Simulation summary

Au2Ti7N6 (space group P-3m1) by GGA-PBEsol -> density 8.32 g/cm3, decomposition energy (negative if stable) 17 meV/atom, N(EF) 0.53 per eV per atom
boron nitride (space group P-6m2) by r2SCAN meta-GGA -> density 2.21 g/cm3, decomposition energy (negative if stable) -1220 meV/atom, crystal binding energy relative to isolated atoms 6.87 eV per atom; vs expt.: BN (phase not stated): density 2.27 g/cm³ (theoretical density), cohesive energy 1299 kJ/mol, or 6.732 eV per atom (heats of formation)
thallium bismuth sulfide (space group Fd-3m) by r2SCAN meta-GGA -> density 7.34 g/cm3, crystal binding energy relative to isolated atoms 3.04 eV per atom
Ce2Gd4NiO12 (space group P-1) by r2SCAN meta-GGA -> density 7.42 g/cm3, decomposition energy (negative if stable) 58 meV/atom, crystal binding energy relative to isolated atoms 6.54 eV per atom
Ta2VRe3 (space group P6_3/mmc) by r2SCAN meta-GGA -> density 16.88 g/cm3, decomposition energy (negative if stable) 247 meV/atom, crystal binding energy relative to isolated atoms 7.44 eV per atom, N(EF) 0.91 per eV per atom
K4Ta2Se9 (space group Pc) by SCAN -> density 4.00 g/cm3
TlGa25SbAs25 (space group R3) by r2SCANh -> density 5.47 g/cm3, decomposition energy (negative if stable) 19 meV/atom
TiHg2 (space group P6_3/mmc) by r2SCAN meta-GGA -> density 12.10 g/cm3, decomposition energy (negative if stable) 128 meV/atom, crystal binding energy relative to isolated atoms 1.82 eV per atom, N(EF) 0.68 per eV per atom
Pt3AsSe5 (space group P31m) by r2SCAN meta-GGA -> density 9.44 g/cm3, decomposition energy (negative if stable) 59 meV/atom, crystal binding energy relative to isolated atoms 4.03 eV per atom, N(EF) 0.19 per eV per atom
Mg3Zr4N7 (space group C2/m) by r2SCAN meta-GGA -> density 5.54 g/cm3, decomposition energy (negative if stable) 11 meV/atom, crystal binding energy relative to isolated atoms 6.04 eV per atom, N(EF) 0.15 per eV per atom
LiAgSiS3 (space group P2_1), NM calculation by r2SCAN+rVV10 -> density 3.28 g/cm3, crystal binding energy relative to isolated atoms 3.94 eV per atom
TiV2N3 (space group P-3m1) by r2SCAN meta-GGA -> density 5.79 g/cm3, decomposition energy (negative if stable) 65 meV/atom, crystal binding energy relative to isolated atoms 6.22 eV per atom, N(EF) 0.36 per eV per atom
Sr21Sm2O24 (space group P2/m) by r2SCAN meta-GGA -> density 5.15 g/cm3, decomposition energy (negative if stable) 21 meV/atom
Li3Zn4AsS8 (space group P-4) by r2SCAN meta-GGA -> density 3.20 g/cm3, decomposition energy (negative if stable) 55 meV/atom, crystal binding energy relative to isolated atoms 3.23 eV per atom
Y7NbSn16 (space group P-1) by r2SCAN meta-GGA -> density 7.06 g/cm3, decomposition energy (negative if stable) 33 meV/atom, crystal binding energy relative to isolated atoms 4.19 eV per atom, N(EF) 0.39 per eV per atom
RaSnO3 (space group Pm-3m) by r2SCAN meta-GGA -> density 8.91 g/cm3, decomposition energy (negative if stable) -28 meV/atom, crystal binding energy relative to isolated atoms 4.98 eV per atom
KIn9As8Te2 (space group I-4m2) by r2SCAN+rVV10 -> density 5.40 g/cm3, crystal binding energy relative to isolated atoms 3.16 eV per atom
Ti3VC3N (space group I4_132) by r2SCAN meta-GGA -> density 5.27 g/cm3, decomposition energy (negative if stable) 19 meV/atom, crystal binding energy relative to isolated atoms 6.93 eV per atom, N(EF) 0.30 per eV per atom
LiTaO2 (space group P63/mmc) by r2SCAN meta-GGA -> density 9.42 g/cm3, decomposition energy (negative if stable) 56 meV/atom, crystal binding energy relative to isolated atoms 6.33 eV per atom
Zr9N11 (space group Cm), NM calculation by r2SCAN meta-GGA -> density 5.64 g/cm3, crystal binding energy relative to isolated atoms 6.93 eV per atom, N(EF) 0.234 per eV per atom
TlPa3O8 (space group R-3m) by r2SCAN+rVV10 -> density 9.58 g/cm3, decomposition energy (negative if stable) -6 meV/atom, crystal binding energy relative to isolated atoms 7.32 eV per atom
Lu2Mo3O12 (space group Pbcn) by r2SCAN meta-GGA -> density 4.07 g/cm3, decomposition energy (negative if stable) -17 meV/atom, crystal binding energy relative to isolated atoms 6.21 eV per atom
Y6AlGe2S14 (space group P3) by r2SCAN meta-GGA -> density 3.91 g/cm3, decomposition energy (negative if stable) 21 meV/atom, crystal binding energy relative to isolated atoms 5.15 eV per atom
Hf7Ti2Ge2N8 (space group P-6m2) by r2SCAN meta-GGA -> density 11.33 g/cm3, decomposition energy (negative if stable) 49 meV/atom, crystal binding energy relative to isolated atoms 6.91 eV per atom, N(EF) 0.26 per eV per atom